DFT results

According to r2SCAN+rVV10, a-Y0.71Ta0.29Ox (remark: a learned potential made the glass) has a density of 6.316 g/cm3, a Young's modulus of elasticity of 103 GPa, an average number of nearest neighbors per cation of 6.42, an average bond length of 2.223 angstrom and a formation energy relative to the pure elements of -3.62 eV per atom.
At the r²SCAN level, Co–Ta–W metallic glass (68 at.% Co, 20 at.% Ta and 12 at.% W) (remark: a learned potential made the glass) shows a density of 12.81 g/cm3, an average CN of 12.5, an average bond length of 2.633 angstrom and a formation energy relative to the pure elements of 0.107 eV per atom.
According to r2SCAN+rVV10, amorphous Ge22Se55Te23 (remark: a learned potential made the glass) has a density of 4.565 g/cm3, a Young's modulus of elasticity of 15.2 GPa, an average CN of 2.48, an average bond length of 2.464 angstrom and a formation energy relative to the pure elements of -0.102 eV per atom.
According to r2SCAN+rVV10, amorphous silicon zirconium oxide (Zr/(Si+Zr) = 0.25) (remark: a learned potential made the glass) has a density of 2.846 g/cm3, a Young's modulus of elasticity of 66.8 GPa, an average number of nearest neighbors per cation of 4.34, an average bond length of 1.750 angstrom and a formation energy relative to the pure elements of -3.10 eV per atom.